Calculated properties

formula & symmetry & system & method & remark & result \\
\hline
CH2C(O)N adsorbed on Cu(111) & - & - & r2SCAN+rVV10//rev-vdW-DF2 & the same calculation in rev-vdW-DF2 missed its lab check & formation energy relative to CH₄(g), NH₃(g), H₂O(g) and H₂(g) 4.23 eV \\
O adatom on the Al-terminated Al₃Ti(110) surface & - & 1.4 O atoms/nm², most stable site & rev-vdW-DF2 & this method missed its lab check on pure metals & adsorption energy of O relative to H₂O(g) − H₂(g) (negative = exothermic) -1.98 eV \\
bare C54-TiSi2(001) & - & MoO2Cl2 adsorbed on a full inhibitor layer of acetic acid (bound by AcOH → C2H3O2* + H*; 3.2 per nm²), 1.57 nm² cell, gas at 10 Pa & transition-state theory on r2SCAN+rVV10 & not checked against measurements; the slab has a lower form; with estimated vibrations & common logarithm of the fraction of sites occupied by the intact molecule at equilibrium at 400 °C, disregarding reactions -0.6 \\
InGaZnO₄ & P2/m & interstitial oxygen (Oᵢ), Ga and Zn ordered in rows, charge 0, on the O site with 1 Ga at 1.94 Å and 3 In at 2.21 to 2.23 Å & r²SCAN & - & net Bader charge of one oxygen atom located 4.7 Å from the centre of the defect -1.31 e; net Bader charge of one oxygen atom located 4.8 Å from the centre of the defect -1.31 e \\
2-atom ruthenium cluster adsorbed on θ-TaN(0001) whose next N sites are all filled by NH & - & lowest form found, unreacted with the surface & RPBE & the same calculation in r2SCAN+rVV10 missed its lab check; rests on an intact structure that is metastable against reacting with the surface; an idealized termination & energy gain per atom on clustering of isolated adatoms (positive if clustering is favorable) 0.58 eV; dissociation energy for loss of one atom as an isolated adatom 1.16 eV; excess energy per atom relative to the bulk metal 3.58 eV; energy released per atom on forming the adsorbed cluster from free gas-phase atoms (positive if exothermic) 2.39 eV \\
amorphous In-Zn oxide (In:Zn = 5:1) & - & In atom (bonded to 5 O; 3.87 Å from the defect) at interstitial H (charge +1; as a hydroxyl; nearest metals Zn at 2.6 Å, In at 2.7 Å, Zn at 2.8 Å, In at 2.9 Å and In at 3.2 Å) & r²SCAN & not checked against measurements; a learned potential made the glass; without the cell's charged background, about 0.2 eV higher per unit of positive charge; with the core hole its sign may differ & initial-state indium 1s core-electron binding energy minus its mean value in the film without defects 0.02 eV; ΔE_B(In 1s, initial state) with respect to the same site in the defect-free cell -0.02 eV \\
CH-precovered Ir(111) (7.8 CH per nm²) with adsorbed C₂H₄ & - & 1.03 nm² cell & r2SCAN+rVV10//rev-vdW-DF2 & the same calculation in rev-vdW-DF2 missed its lab check on clean surfaces & adsorption energy E_ads (negative = bound) -1.21 eV; E_ads − E_ads(clean surface), positive if weaker 0.39 eV \\
the gas-phase dissociative ionization e⁻ + CoCl2(OH2) → CoCl(OH2) + Cl⁺ + 2 e⁻ & - & - & CCSD(T)//ωB97X-D3(BJ) & not checked against measurements & 0 K thermochemical limit for the reaction 16.70 eV \\
monoclinic (P21/c) ZrO2 with Y on 6.25% of the cation sites, Sc on 6.25% of the cation sites and compensating vacancies on 3.12% of the O sites & - & stress-free, one quasi-random Zr28Y2Sc2O62 cell & r2SCAN+rVV10 & not checked against measurements; a more distorted form of the stress-free polar phase is lower & energy relative to the polar o-phase (Pca2_1) -25.8 meV per formula unit \\
amorphous indium gallium zinc oxide with an atomic ratio of In:Ga:Zn = 2:1:2 & - & O atom (bonded to 2 In, 1 Ga and 1 Zn; 3.96 Å from the defect) at interstitial H (charge +1; as a hydroxyl; nearest metals Ga at 2.3 Å, Zn at 2.4 Å, Ga at 2.5 Å, Ga at 2.9 Å and In at 3.3 Å) & LAK on r2SCAN geometries & such values missed their lab check; a learned potential made the glass; includes a lasting rearrangement of the glass & ¹⁷O NMR quadrupolar coupling parameter C_Q -1.40 MHz \\
a free-standing (-201) film of 6 cation layers cut from β (C2/m) Ga2O3 & - & indexed on a 12.2 × 3.0 × 5.8 Å cell, in-plane lattice relaxed, with areas as cut, bare & r2SCAN+rVV10 & not checked against measurements; the k-mesh can miss a band edge & depth of the bulk conduction band minimum below the mean vacuum level of the two faces 5.35 eV \\
hydroxylated α-Al₂O₃(0001) with 15.3 bridge-bonded OH per nm², after HF adsorption of 2.9 per nm² & - & 1.37 nm² cell & RPBE//r2SCAN+rVV10 & a rebuilt layer, which a real surface needn't reach & vacuum-level shift ΔE_vac from the unmodified surface, with the slab-interior potential as reference 0.87 eV \\
monoclinic HfO₂ & P2₁/c & pair made of substitutional carbon on the oxygen site and substitutional nitrogen on the oxygen site (C_O–N_O), charge +2, spin 1/2, on the O site with 3 Hf at a mean 2.08 Å and the O site with 3 Hf at a mean 2.08 Å, about C1 symmetry, nucleus: O with 4 Hf at 2.12 to 2.25 Å, 2.59 Å from the atom with the most spin & PBEsol on HSE06 geometries & - & a_iso(¹⁷O) -11.7 MHz; ¹⁷O anisotropic HFCC A_aniso (A∥ = A_iso + 2A_aniso) -2.92 MHz; ¹⁷O quadrupolar coupling constant C_Q -0.88 MHz; Voronoi atomic spin population ρ 0.024 electrons \\
Si & - & vacancy (V_Si), net spin 1 μB at charge -1 and 0 μB at charge -2 & HSE06 & the spin is unsure; one vibration describes it poorly; such values missed their lab check & Huang–Rhys factor in charge state -1, starting from the geometry of charge state -2 15; effective vibrational quantum ħΩ at charge -1 along the generalized coordinate Q between charge states -1 and -2 15 meV; Huang–Rhys factor in charge state -2, starting from the geometry of charge state -1 21; effective vibrational quantum ħΩ at charge -2 along the generalized coordinate Q between charge states -1 and -2 19 meV; emission FWHM at 0 K for hole capture in charge state -2 0.04 eV \\
O vacancy near the amorphous HfO₂/amorphous InGa₃Zn₂O₈ interface & - & 0.7 Å into the amorphous InGa3Zn2O8 from interface 1, total charge +2, reaction: H in the O vacancy + H on a nearby anion → the vacancy + H2 & HISS & one path at one site in one model; the H2 is bound to the site; the reactants have a lower arrangement; not checked against measurements & activation energy of the forward reaction 1.27 eV \\
Ca/Ti co-substituted wurtzite Al₀.₆₇Sc₀.₃₃N with cation-site fractions of 2.08% Ca and 2.08% Ti & - & stress-free, one quasi-random Al30Sc16TiCaN48 cell & r2SCAN+rVV10 & - & average Born dynamical charge of Ti transverse to the c axis 3.45 e; Z*_33(Ti), mean, with axis 3 along c 4.15 e; average Born dynamical charge of N transverse to the c axis -2.77 e; Z*_33(N), mean, with axis 3 along c -2.95 e \\
the gas-phase ion-pair formation e⁻ + CuHCl → CuCl⁺ + H⁻ + e⁻ & - & - & B2GP-PLYP-D3(BJ)//ωB97X-D3(BJ) & not checked against measurements & 0 K thermochemical limit for the reaction 10.45 eV \\
SiHBr₂ on Si-terminated hexagonal MoSi₂(101̄1) & - & - & rev-vdW-DF2 & this method missed its lab check; the surface itself rearranges; some starts fell apart, so it may be short-lived & formation energy referenced to gas-phase HBr, SiH₄ and H₂ -2.52 eV \\
surface reaction SiFN(CH₃)₂_ads → N(CH₃)₂_ads + SiF_ads on CoSi₂(111), Si termination & - & - & rev-vdW-DF2 & this method missed its lab check & reaction barrier measured from the adsorbed reactant 0.47 eV \\
β-Si₃N₄ & - & substitutional rhodium on the silicon site (Rh_Si), net spin 2 μB at charge -1 and 3 μB at charge -2 & r2SCAN + one-dimensional multiphonon theory with HSE06 coupling & from an extrapolated curve; other routes probably dominate; such values missed their lab check badly, and real capture can be far faster & hole trapping cross-section at 300 K, direct multiphonon mechanism, trap charge -2 before capture 5.7e-23 cm² \\
gas-phase dissociation HfCl2(NEt2)⁺ (rearranged) → HfCl2 + NEt2⁺ (rearranged) & - & - & ωB97M-V//ωB97X-D3(BJ) & not checked against measurements & reaction energy for dissociation at 0 K 2.72 eV \\
gas-phase reaction TaF4(NiPr2) → TaF4 + NiPr2 & - & - & a collision-limit estimate on ωB97M(2)//PBE0-D3(BJ) & not checked against measurements & maximum possible log10 k∞ at 200 °C, k∞ in s⁻¹ -20.9; maximum possible log10 k∞ at 300 °C, k∞ in s⁻¹ -13.7; maximum possible log10 k∞ at 400 °C, k∞ in s⁻¹ -8.7 \\
amorphous indium gallium zinc oxide with an atomic ratio of In:Ga:Zn = 1:3:2 & - & Zn atom (bonded to 5 O; 3.94 Å from the defect) at an O vacancy holding two H (charge +2; as one H on metal and a hydroxyl; the missing O was bonded to 2 In, 1 Ga and 1 Zn; nearest metals Ga at 1.7 Å, In at 2.2 Å, Zn at 2.6 Å, In at 2.7 Å and Ga at 3.7 Å) & HSE06 on r2SCAN geometries & such values missed their lab check; a learned potential made the glass & C_Q(⁶⁷Zn) 10.7 MHz \\
4H-SiC & P6₃mc & pair made of substitutional arsenic on the silicon site and an interstitial hydrogen atom (As_Si–Hᵢ), 4H polytype, charge +1, spin 1/2, on the quasi-cubic site of Si, about Cs symmetry, nucleus: Si with 4 C at 1.87 to 1.88 Å and 1 H at 2.10 Å, 3.23 Å from the atom with the most spin, mean of 2 alike & DD-PBE0 on HSE06 geometries & this charge is never the stable one; the isotropic part lacks core polarization & A_iso(²⁹Si) -34.3 MHz; anisotropic ²⁹Si hyperfine constant b (A∥ = a + 2b) -1.27 MHz \\